DFT results

formula, system, method, remark, result
gas-phase dissociative electron attachment e⁻ + SiF(NMe2) → Si(NMe2) + F⁻, -, PBE0-D3(BJ)//ωB97X-D3(BJ), not checked against measurements, reaction threshold energy from thermochemistry at 0 K 2.89 eV
isolated system of one neutral antimony atom and one neutral tellurium atom, "lowest state identified, spin-unrestricted SCF", scalar-relativistic r²SCAN, -, N↑ − N↓ at 2.4 Å separation 1
bare Ru(0001) surface, "TaCl5 adsorbed on a full inhibitor layer of aniline (bound by aniline → C6H6N* + ½ H2; 1.9 per nm²), less one molecule per cell,, slab cell with a surface area of 1.57 nm²", transition-state theory on optB88-vdW//r²SCAN+rVV10, not checked against measurements; with estimated vibrations, Arrhenius desorption activation energy of the intact molecule at 400 °C 3.43 eV; log10 of the molecular desorption rate constant in s⁻¹ at 250 °C -15.1; log10 of the molecular desorption rate constant in s⁻¹ at 400 °C -7.7; log10 of the molecular desorption rate constant in s⁻¹ at 550 °C -3.0
melt-quenched amorphous InGaZnO4 (quench rate 270 K/ps), "O atom (of a hydroxyl; neighbours Ga at 1.93 Å (which has 4 O), Ga at 2.05 Å (5 O), In at 2.57 Å (5 O); H at 0.982 Å; 0.98 Å from the defect) at interstitial H (charge +1; as a hydroxyl; nearest metals Ga at 2.3 Å, Ga at 2.5 Å, In at 3.2 Å, Ga at 3.4 Å and In at 3.5 Å)", LAK on r²SCAN geometries, "such values missed their lab check; a learned potential made the glass; includes a lasting rearrangement of the glass; the sign means little, as η is near 1", NQCC C_Q for ¹⁷O -5.56 MHz; EFG tensor asymmetry 0.94
formation of singlet trigonal bipyramidal [CdCl2(H2O)3] from singlet octahedral [CdCl2(H2O)4] in aqueous solution, H₂O(l) used to balance the equation, ωB97M-V/SMD//B3LYP-D4 with no outer waters, not checked against measurements, standard Gibbs free energy change at 25 °C -6.6 kJ mol⁻¹
sinoite (Si2ON2), "H at the N position, optimal growth conditions for doping, H at -0.71 eV and N at -2.3 eV on a chemical-potential scale where the pure elements are 0", r²SCAN with HSE06 band edges, an unsure finite-size correction; not checked against measurements, formation energy at the VBM for charge state -3 20.64 eV
amorphous In-Ga-Zn oxide (In:Ga:Zn = 4:2:3), "In atom (bonded to 5 O and 1 H; to 5 O without the defect; 1.93 Å from the defect) at interstitial H (charge -1; as H on metal; nearest metals In at 1.9 Å, In at 1.9 Å, Ga at 2.8 Å, Ga at 2.9 Å and In at 3.2 Å)", HSE06 on r²SCAN geometries, "such values missed their lab check, which had only other elements; a learned potential made the glass; usually not the lowest form at this charge", ¹¹⁵In NQCC (C_Q) -183 MHz
gas-phase abstraction Sc(MeCp)3 + H → Sc(cyclo[C(CH2)CHCHCHCH])(MeCp)2 + H2, -, r²SCAN-D4//ωB97X-D3(BJ), the same calculation in ωB97M-V missed its lab check on transition metals' reaction enthalpies, ΔH of reaction at 298 K -103.7 kJ mol⁻¹